Calculations on the reaction O-H* + BF3 → O-BF2* + HF (first ligand exchange) on α-cristobalite SiO2(101) surface with 4.9 single silanol groups/nm² (lateral cell size 1.63 nm²) with transition-state theory on r²SCAN+rVV10 (remark: this method missed its lab check on barriers) yield a log10(kf/s⁻¹) at 300 °C starting from the adsorbed pre-reaction complex of 6.9 and a log10(kf/s⁻¹) at 400 °C starting from the adsorbed pre-reaction complex of 7.7. With GGA-PBEsol, we obtain for Mg-doped polar orthorhombic Hf0.5Zr0.5O2 (Pca2₁) with Mg on 6.25% of cation sites and charge-compensating vacancies on 3.12% of O sites (coherent with the (001) plane of the polar phase at +2% biaxial strain, in its own most stable orientation, one SQS supercell (Hf15Zr15Mg2O62)) (remark: not checked against measurements) a computed Eg (counting any defect levels) of 3.76 eV. With LC-ωPBE-D3(BJ)/SMD//B3LYP-D4 with no outer waters and a literature proton hydration energy, we obtain for the aqueous equilibrium [Ce(H3SiO4)2(H2O)6]⁺ ⇌ [Ce(H3SiO4)2(OH)(H2O)4] + H2O + H⁺ (ligand, in any protonation state: silicate) (remark: the same calculation in ωB97M-V/SMD missed its lab check; the method's mean absolute error on like measurements is 4.1 log units) an acid dissociation constant (pKa) at 25 °C of 11.7. Calculations on the reaction N(CH3)2* → CH3NCH2* + H* on Co/Si-terminated CoSi2(110) with harmonic transition-state theory on optB88-vdW//rev-vdW-DF2 (remark: the same calculation in rev-vdW-DF2 missed its lab check on barriers) yield a lg(k_fwd/s⁻¹) at 200 °C of 0.3, a lg(k_fwd/s⁻¹) at 300 °C of 2.5, a lg(k_fwd/s⁻¹) at 400 °C of 4.0 and a log10 of the reverse rate constant in s⁻¹ at 300 °C, per site at unit coverages of 3.2. With r²SCAN+rVV10, we obtain for the reaction Ti-O + HF → Ti-F + H-O of one molecule with one Ti-O bond in amorphous SrTiO3 (at one 1.8 Å bond picked as typical, with the attacked Ti bonded to 4 O, and the leaving O to 1 Ti and 3 Sr at angles of 109°, 114° and 124° to the bond) (remark: this method missed its lab check on reaction energies; a learned potential made the glass; other bonds change too; the search is unsure in glasses with a metal; the molecule falls apart with no barrier; the attacked bond doesn't fully break) a ΔG_rxn (25 °C, each gas at 1 bar) of -0.41 eV, a ΔG_rxn (400 °C, each gas at 1 bar) of 0.18 eV and a ΔG_rxn (900 °C, each gas at 1 bar) of 0.94 eV. With a mean-field microkinetic model on optB88-vdW//rev-vdW-DF2 (worse than guessing on published processes), we obtain for thermal ALD of MoSi2 on Mo/Si-terminated tetragonal MoSi2(110) from Mo((CH3)3CN)2(N(CH3)2)2, then SiH2I2 (doses: 10 Pa for 2 s then 100 Pa for 10 s, with 5 s purges) (remark: this model missed its lab check; growth from the precursor alone may be false; the model has no sink for the precursor's carbon, so any that stays limits growth; some by-products' volatility is assumed; saturation is unsure, as dense layers rebuild the surface; no growth of MoSi2, with solid Si3N4 favoured; that may be false, as this functional puts deposition too far uphill; not yet steady) a net Mo loading per cycle at T = 200 °C of 0.00 atoms/nm² and a net Si loading per cycle at T = 200 °C of 0.00 atoms/nm². Calculations on a beryllium interstitial defect paired with boron at the gallium position (Be_i–B_Ga) in gallium(III) nitride (charge 0, C1 but nearly Cs symmetry, local vibrational mode: the highest of 13, mainly a stretch of N-B) with PBEsol at r²SCAN's lattice yield a ν_harm of 1172 1/cm. With r²SCAN with HSE06 band edges, we obtain for iridium at the tungsten position (Ir_W) in tungsten(VI) oxide (P21/c) (under the most favourable growth conditions for the dopant, Δμ_Ir = -0.66 eV and Δμ_W = -5.96 eV relative to the elemental phases) (remark: not checked against measurements) a defect formation energy at the valence band maximum (q = -3) of 8.51 eV and a formation energy (EF = Eg/2) of 2.31 eV. Calculations on selenium at the oxygen position (Se_O) in bixbyite indium(III) oxide (Ia-3) (μ_tot(q = +4) = 0 μB, μ_tot(q = +3) = 1 μB) with r²SCAN (remark: it has rearranged away from the named sites; one charge is never the lowest (negative U); the host also self-traps holes; such barriers missed their lab check, and real ones can be far lower) yield a hole capture barrier Eb (classical, CCD, initial charge state q = +3) of 0.08 eV. With RPBE on r²SCAN+rVV10 geometries, we obtain for an MFM capacitor at 0 V (ferroelectric: Pca21 Hf0.5Zr0.5O2 (111), both electrodes: Pt (111)) (6 cation planes thick, ordered alloy, fcc Pt strained to fit the film, abrupt single-domain model, polarization counted from cubic fluorite, with 1/2 H added for each outermost cation at its top interface, polarized away from the top interface) (remark: not checked against measurements) an out-of-plane internal field E_int in the film (positive if parallel to the polarization) of 1.6 MV/cm. Calculations on a substitutional manganese impurity at the yttrium site in cubic yttrium oxide (Ia-3) (charge +1, spin 3/2, on the Y site with 6 O at a mean 2.28 Å, about S6 symmetry, nucleus: Y with 6 O at 2.24 to 2.37 Å, 3.44 Å from the atom with the most spin, mean of 6 alike) with HSE (remark: hardly checked against measurements for such a metal; the isotropic part lacks core polarization) yield a ⁸⁹Y Fermi contact coupling a_iso of -2.01 MHz and a ⁸⁹Y uniaxial hyperfine constant (A∥ − a_iso)/2 of -0.24 MHz. With r²SCAN, we obtain for diffusion of the pair of substitutional W and a vacancy on Ni sites along the Σ5 (310)[001] symmetric tilt grain boundary in CsCl-type NiAl (remark: not checked against measurements; a path might leave an antisite behind; a lower path may exist) a migration barrier along [1-30] of 4.07 eV, an excess migration barrier over bulk for the easiest direction of -0.30 eV and a migration barrier in the easiest direction minus the bulk's, plus the segregation energy of -1.62 eV. With r²SCAN+rVV10, we obtain for the reaction Si-N + HBr → Si-Br + H-N of one molecule with one Si-N bond in a-SiOCN (11 at.% H, Si40O40N18C10H14 supercell) (at one 1.75 Å bond picked for a low transition state and for a low product, with the attacked Si bonded to 2 O and 2 N, and the leaving N to 3 Si at angles of 125° and 126° to the bond, at the transition state) (remark: the glass is a bond-switching model; the highest of 2 saddles) a Bader effective charge of the Si being attacked of 3.06 e, a Bader effective charge of the departing N atom of -2.00 e, a QTAIM charge of the molecule's Br atom of -0.68 e and a transferred-H Bader charge of 0.45 e. Calculations on the reaction AlMe3 → AlMe2* + Me* (dissociative adsorption) on Ta(110) clean surface (lateral cell area of 1.23 nm²) with rev-vdW-DF2//r²SCAN+rVV10 (remark: r2SCAN+rVV10 missed its lab check on barriers; a barrierless path may exist; a lower path may exist) yield an Ea from the adsorbed state of 0.19 eV, an ETS relative to separated reactants of -1.54 eV and a barrier for the reverse reaction of 0.86 eV. Calculations on Ar at the Σ17 (530)[001] symmetric tilt grain boundary in bcc Mo (one solute atom per 0.87 nm²) with r²SCAN (remark: this method missed its lab check) yield an energy change on moving the solute from a substitutional site in bulk Mo to the most stable segregation site of -2.09 eV. With GGA-PBEsol, we obtain for beryllium telluride (F-43m) (under [110] uniaxial tensile stress) a true stress at 1% tensile strain of 1.01 GPa, a true stress at 2.5% tensile strain of 2.42 GPa, a true stress at 5% tensile strain of 4.49 GPa, a true stress at 7.5% tensile strain of 6.27 GPa, a true stress at 10% tensile strain of 7.77 GPa and a true stress at 12.5% tensile strain of 9.01 GPa. With r²SCAN, we obtain for an O atom (bonded to 2 Ga and 1 Zn; 3.43 Å from the defect) at an O vacancy holding one H (charge -1; as H on metal; the missing O was bonded to 2 In, 1 Ga and 1 Zn; nearest metals Ga at 2.1 Å, In at 2.2 Å, Zn at 2.2 Å, In at 2.4 Å and Zn at 3.2 Å) in amorphous 1:3:2 indium-gallium-zinc oxide (remark: such values missed their lab check; a learned potential made the glass; it may ionize in a larger cell; metals trap two of the electrons, and in HSE06 such forms are almost never as stable as charge +1; the sign means little, as η is near 1) a ¹⁷O quadrupole coupling constant (C_Q) of 2.99 MHz and a ηQ of 0.97. With DD-PBE0 on HSE06 geometries, we obtain for zirconium at the hafnium position paired with aluminum at the hafnium position (Zr_Hf–Al_Hf) in monoclinic hafnia (charge 0, spin 1/2, about C1 symmetry, nucleus: Hf with 7 O at 2.02 to 2.29 Å, 2.29 Å from the atom with the most spin) (remark: a lower, rearranged state exists) a ∫(ρ↑ − ρ↓) dV over the atom's Voronoi cell of -0.010 electrons. Calculations on an oxygen-site vacancy paired with yttrium at the zirconium position (V_O–Y_Zr) in ordered Hf0.5Zr0.5O2 (Pc) (O site, CN = 1 Hf + 2 Zr, ⟨d⟩ = 2.11 Å, M = 1 μB (q = +2) and 0 μB (q = +1)) with DD-r²SCAN (remark: from an extrapolated curve; such values missed their lab check) yield a Franck–Condon energy EFC in final charge state +2, from the ground-state geometry of initial charge state +1 of 1.15 eV and a mean number of phonons emitted (Huang–Rhys factor) on relaxing in charge state +2 from the charge +1 geometry of 34. With RPBE on r²SCAN geometries, we obtain for a primary knock-on antimony atom in aluminum antimonide (F-43m) (144-atom simulation box at 0 K, individual trajectory at recoil energy 24.8 eV, 4 bonded Al neighbours, impulse along [-0.08 -1 -0.75] at 33° to the direction towards one of them, Sb atom 4.3 Å forward along the recoil axis and 0.7 Å off it) (remark: not checked against measurements) a trajectory's peak potential energy above that of the defect-free crystal of 16.92 eV. With HSE, we obtain for a gold interstitial defect (Au_i) in aluminum nitride (charge state +1) (remark: rough, as an atom is too loosely held to be harmonic) an on-site force constant of Au along the softest direction of 1.9 eV/Å², an on-site IFC of Au (intermediate axis) of 16.2 eV/Å² and a maximum principal value of the onsite force-constant tensor Φii of the gold atom of 48.5 eV/Å². With PBEsol ΔSCF on HSE06 geometries, we obtain for an O atom (bonded to 3 Si at 1.73 to 1.84 Å; 4.6 Å from the defect's centre; 0.7 Å into the amorphous Si4O5N2 from the interface) at an O vacancy (charge +1; spin moment 1 μB; 4.7 Å into the amorphous Si4O5N2 from the interface) in a stack of Si4O5N2/Si(001) interface (remark: atoms' shifts narrowly missed their lab check; one small model of the interface; the mean of any spin-split line; atoms move off their sites; a bond of the stack has broken) an O 1s binding energy shift with respect to the same atom without the defect of 2.05 eV. Calculations on a shorted capacitor of polar (Pca21) ZrO2 (001) between Ti-ended TiN(111) electrodes (8 cation planes thick, rock-salt TiN strained to fit the film, abrupt single-domain model, polarization counted from cubic fluorite, with 1/2 O removed and 1/2 F added for each outermost cation at its top interface, at the bottom electrode) with RPBE on r²SCAN+rVV10 geometries (remark: the same calculation in r2SCAN+rVV10 missed its lab check; a band edge is near the Fermi level in r2SCAN+rVV10, so carriers may spill into the film; electrons in the film probably pin an interface's barrier; includes any change in the interface's bonding) yield an electron barrier with polarization pointing away from the electrode minus that with it pointing toward the electrode of 0.54 eV. Calculations on Pt(CH3)2(CO)2* on Si-terminated PtSi(011) (b < a < c) at a preadsorbed Pt coverage of 17.7 nm⁻² (lateral cell area: 1.58 nm²) with r²SCAN+rVV10//rev-vdW-DF2 (remark: the same calculation in rev-vdW-DF2 missed its lab check on clean surfaces; an adsorbed state may be short-lived; it may split as it lands) yield an E_ads (negative if bound) of -2.76 eV. With ωB97M-V/SMD//B3LYP-D4, we obtain for the aqueous oxidation of the Ge-Si bond of Ge(OH)F2-SiH3 (a cluster model of SiGe) by H2O2 (3 further explicit waters, etchant at 1 mol/L, multistep oxidation) (remark: this method missed its lab check) a Gibbs energy of the fourth intermediate relative to the separated reactants (with the bond broken and nothing in its place, 25 °C) of -52.8 kJ/mol and a ΔG of the product complex vs. separated reactants (25 °C) of -428.1 kJ/mol. Calculations on an N atom (in C2H7NSi; bonded to 2 C and Si) of the adsorbed product of the step N-SiH(NMe2)2* + H → N-SiH(NMe2)* + HNMe2 (earlier: SiH(NMe2)3 binds at N-H and loses NMe2 as HNMe2) on (0001)-oriented β-Si3N4 with surface concentrations of 6.0 × 10¹⁴ NH2/cm² and 6.0 × 10¹⁴ NH/cm² (surface coverage 0.67 nm⁻²) with PBEsol ΔSCF on r²SCAN+rVV10 geometries (remark: not checked against measurements; the product may have lower forms) yield a N 1s binding energy shift with respect to N bound to 2 C and one Si in gaseous tris(dimethylamino)silane of -1.03 eV. Calculations on the product complex of the gas-phase ligand exchange ScCp2Cl + GeH4 → ScHCp2 + GeH3Cl (multiplicity: singlet) with ωB97X-D3(BJ) yield a Sc–Cl distance (bond broken in the reaction) of 4.63 Å, a scandium-chlorine bond order from Mayer analysis for the bond that the reaction breaks of 0.06, a Ge–H distance (bond broken in the reaction) of 1.82 Å, a germanium-hydrogen bond order from Mayer analysis for the bond that the reaction breaks of 0.39, a Sc-H internuclear distance for the bond formed in going from reactants to products of 1.90 Å and a Sc-H MBO (bond formed on reaction) of 0.53. Calculations on tin at the indium position (Sn_In) in ordered In0.5Al0.5P (P-4m2) with HSE (remark: a lower state may be missing; a charge may not be stable; a further charge may be stable; this method missed its lab check) yield a lowest charge state that is stable of -1 e. With RPBE, we obtain for Nb diffusion in bulk Ru (remark: the same calculation in r2SCAN missed its lab check) an activation energy for migration of the Nb–vacancy pair on Ru sites of 2.18 eV. With LC-ωPBE-D3(BJ)/SMD//B3LYP-D4, we obtain for the water-phase oxidation of Si-H in the SiGe model cluster Si(GeH3)3-H by peroxyacetic acid with HF (+3 explicit H2O, [preassociated etchant] = 1 M, one-step oxidation) (remark: this method missed its lab check; the change with temperature is unreliable) a log10(k_Eyring/s⁻¹) per bond at 80 °C with 1 mol/L pre-associated etchant of -11.7. With rev-vdW-DF2//r²SCAN+rVV10, we obtain for the reaction H* + H* → H2(g) (recombinative desorption) at facing atoms of two dimer rows (Ge-H and Sn-H) on H-covered Ge(001)-2×1 (2.56 nm² cell) (remark: r2SCAN+rVV10 missed its lab check on barriers) an activation energy Ea of 1.33 eV and a barrier for the back reaction of the adsorbed products of 0.27 eV. With HSE, we obtain for oxygen at the nitrogen position paired with oxygen at the nitrogen position (O_N–O_N) in hexagonal boron nitride (at the measured lattice, charge +1, spin 1/2, about Cs symmetry, nucleus: N with 3 B at 1.45 Å, 3.9 Å from the atom with the most spin, mean of 2 alike) a smallest-magnitude principal value of the ¹⁴N hyperfine tensor of 0.44 MHz, an intermediate-magnitude principal value of the ¹⁴N hyperfine tensor of 0.45 MHz, an A(¹⁴N) principal value (largest in magnitude) of 0.94 MHz and a core-polarization contribution to the ¹⁴N isotropic hyperfine coupling constant of -0.03 MHz.